First-principles data

Within r2SCAN, Cs2NiCl5 (P4/mmm, No. 123) is found to have an E_f of -1.6 eV/atom.

SnSc4Te7 (P-3m1) was studied in rev-vdW-DF2, where its average volume per atom equals 30 Å3/atom.

Nb2FeNi9 (P4/mmm) was studied in SOGGA (remark: doubtful: it includes the strain energy of another functional's geometry), where its E_f equals -0.2 eV/atom.

Within SevenNet-0 (machine-learned potential), CuIrCoSn (F-43m, No. 216) (remark: without LO-TO splitting) is found to have a highest optical phonon frequency at Γ of 167 cm-1.

Within HSE06, Cd2InSbO6 (R3, No. 146) is found to have a calculated E_g (direct) of 2.407 eV and a hole effective mass m_h* harmonically averaged over directions of 2.393 m_0.

W2TaSe6 (Cm) was studied in rev-vdW-DF2, where its average volume per atom equals 21 Å3/atom.

Within PBEsol, KBa2O6I (R-3, No. 148) (+1.6% strain along the [11-20] axis, no transverse cell relaxation) is found to have a strain energy E_s of 1.044 meV per atom and a uniaxial stress σ (positive in tension) of 1.618 GPa.

VCo3 (P63/mmc) (+1.5% biaxial strain in the (0001) plane) was studied in MS0, where its N(E) within ~0.4 eV of E_F equals 0.637 states/eV per atom.

Within rev-vdW-DF2, VSn2PtTe8 (P-3m1, No. 164) is found to have a total magnetic moment per atom of 0.1 Bohr magnetons per atom.

In3Al2BP6 (P3m1, No. 156) (1.5 GPa) was studied in OFR2, where its average volume per atom equals 21 Å3/atom.

Within WC, Na5CuO2Te (P4/mmm, No. 123) is found to have a calculated E_g (direct) of 1.679 eV.

Within HSE06, YCrPd6 (P4/mmm, No. 123) (remark: not the ground state) is found to have a N(E) within ~0.2 eV of E_F of 0.506 states/eV per atom, an electron spin polarization in an energy window around E_F of 18.81 % and a maximum local spin moment of 3.565 Bohr magnetons.